First-principles data

Compound, Space group, System, Method, Remark, Residual resistivity ρ_0 [micro-ohm cm], ρ_res/c (c = defect concentration) [μΩ cm per % of sites]
orthorhombic TiSi2, #70, "random substitution of silicon by gallium, 2.9 defects per 100 lattice sites, i.e. 4% of the Si sublattice, static lattice, directionally averaged", LDA + Kubo-Greenwood on PBEsol geometries, "the extrapolation to zero broadening is over 20% unsure; may be somewhat high, as the method gives the perfect crystal a resistivity too", 7.9, 2.8
orthorhombic NiSi, #62, "random substitution of silicon by gallium, 3.1 defects per 100 lattice sites, i.e. 6% of the Si sublattice, static lattice, directionally averaged", PBEsol + Kubo-Greenwood, "the extrapolation to zero broadening is over 20% unsure; may be somewhat high, as the method gives the perfect crystal a resistivity too", 4.4, 1.4
ZrN, Fm-3m, "randomly placed W atoms on Zr sites, 2.9 per 100 lattice sites, or 6% of the Zr sites, atoms at rest, averaged over directions", PBEsol + Kubo-Greenwood, -, 18.4, 6.4
Al, Fm-3m, "randomly placed Zn atoms on Al sites, 25.0 per 100 lattice sites, atoms at rest, averaged over directions", PBEsol + Kubo-Greenwood, -, 3.4, 0.14
hexagonal Ru, #194, "random substitution of ruthenium by nickel, 3.1 defects per 100 lattice sites, static lattice, directionally averaged", LDA + Kubo-Greenwood on PBEsol geometries, -, 7.6, 2.4
Mo, Im-3m, "randomly placed Sb atoms on Mo sites, 3.0 per 100 lattice sites, atoms at rest, averaged over directions", PBEsol + Kubo-Greenwood, -, 23.1, 7.7
cubic Rh, #225, "random substitution of rhodium by molybdenum, 5.8 defects per 100 lattice sites, static lattice, directionally averaged", PBEsol + Kubo-Greenwood, -, 11.9, 2.1
cubic Ir, #225, "random substitution of iridium by magnesium, 2.9 defects per 100 lattice sites, static lattice, directionally averaged", LDA + Kubo-Greenwood on PBEsol geometries, "spin-orbit coupling, which is left out, would probably raise it", 11.2, 3.9